{"formula": "W3ReSe8", "sg": "Pmm2", "case": "Mo substituting for W (site 3 of 3), 1 in 6", "xc": "GFN1-xTB (tight binding)", "remark": "doubtful: it relaxed to a cell whose proportions differ from the given one's by over 8%", "density of states within about 0.4 eV of the Fermi level [states/eV per atom]": 0.220}